DFT results

triclinic Ba12Sr5CuU6O36 (space group P-1) | the learned potential PET-OMATPES, at its own relaxed structure and not DFT's | volume in a learned potential, at its own relaxed structure: 17.03 Å³ per atom | formation energy in a learned potential, at its own relaxed structures: -3.275 eV per atom | energy above rivals in a learned potential, at its own relaxed structures: 20 meV per atom